Calculated properties

Formula & Symmetry & Method & Result \\
\hline
Rb$_{2}$(SH)I & #11 & r2SCAN+rVV10 & density 3.18 g/cm³; E$_{hull}$ (compound itself excluded from the hull) 13 meV atom⁻¹; cohesive energy (E$_{coh}$) 2.93 eV/atom \\
La$_{2}$Ni$_{15}$Cu$_{2}$ & #166 & r²SCAN & density 8.75 g/cm³; E$_{hull}$ (compound itself excluded from the hull) 25 meV atom⁻¹; cohesive energy (E$_{coh}$) 4.62 eV/atom; DOS at E$_{F}$ 1.00 per eV per atom \\
Cu$_{16}$Fe$_{8}$Si$_{7}$AsSe$_{32}$ & #5 & r²SCAN & density 5.21 g/cm³; E$_{hull}$ (compound itself excluded from the hull) 40 meV atom⁻¹; cohesive energy (E$_{coh}$) 3.73 eV/atom; DOS at E$_{F}$ 0.00 per eV per atom \\
Sc$_{3}$Se & #62 & r²SCAN & density 4.07 g/cm³; E$_{hull}$ (compound itself excluded from the hull) 30 meV atom⁻¹; cohesive energy (E$_{coh}$) 4.54 eV/atom; DOS at E$_{F}$ 0.56 per eV per atom \\
Mg2Sn2AsP3 & C2 & r2SCAN+rVV10 & density 3.71 g/cm³; E$_{hull}$ (compound itself excluded from the hull) 2 meV atom⁻¹; cohesive energy (E$_{coh}$) 3.44 eV/atom \\
Zr3NbC4 & R-3m & revTPSS & density 6.91 g/cm³; DOS at E$_{F}$ 0.27 per eV per atom \\
PrRhO3 & Pnma & r²SCAN & density 7.85 g/cm³; E$_{hull}$ (compound itself excluded from the hull) -68 meV atom⁻¹ \\
Ti$_{3}$Sn$_{2}$O$_{10}$ & #35 & r²SCAN & density 5.40 g/cm³; E$_{hull}$ (compound itself excluded from the hull) 36 meV atom⁻¹; cohesive energy (E$_{coh}$) 5.97 eV/atom \\
Zr$_{3}$TaSe$_{8}$ & #164 & r2SCAN+D4 & density 6.02 g/cm³; E$_{hull}$ (compound itself excluded from the hull) 30 meV atom⁻¹; DOS at E$_{F}$ 0.41 per eV per atom \\
BiNb$_{2}$O$_{6}$ & #12 & r²SCAN & density 6.37 g/cm³; E$_{hull}$ (compound itself excluded from the hull) 115 meV atom⁻¹; cohesive energy (E$_{coh}$) 5.98 eV/atom; DOS at E$_{F}$ 0.13 per eV per atom \\
YInO3 & Pnma & r2SCAN+rVV10 & density 6.52 g/cm³; E$_{hull}$ (compound itself excluded from the hull) 33 meV atom⁻¹; cohesive energy (E$_{coh}$) 5.97 eV/atom \\
MoRu3 & P-6m2 & LDA & density 12.21 g/cm³; E$_{hull}$ (compound itself excluded from the hull) 103 meV atom⁻¹; DOS at E$_{F}$ 0.96 per eV per atom \\
SrNiIn$_{4}$ & #63 & r2SCAN+rVV10 & density 7.27 g/cm³; E$_{hull}$ (compound itself excluded from the hull) 11 meV atom⁻¹; cohesive energy (E$_{coh}$) 3.31 eV/atom; DOS at E$_{F}$ 0.36 per eV per atom \\
In3AsS3 & Cm & r²SCAN & density 4.56 g/cm³; E$_{hull}$ (compound itself excluded from the hull) 26 meV atom⁻¹; cohesive energy (E$_{coh}$) 3.33 eV/atom \\
MnZn & #227 & r²SCAN & density 7.18 g/cm³; E$_{hull}$ (compound itself excluded from the hull) 12 meV atom⁻¹; cohesive energy (E$_{coh}$) 2.45 eV/atom; DOS at E$_{F}$ 0.46 per eV per atom \\
Ba3Fe3N5 & P-1 & r²SCAN & density 5.80 g/cm³; E$_{hull}$ (compound itself excluded from the hull) 19 meV atom⁻¹; cohesive energy (E$_{coh}$) 4.56 eV/atom; DOS at E$_{F}$ 0.19 per eV per atom \\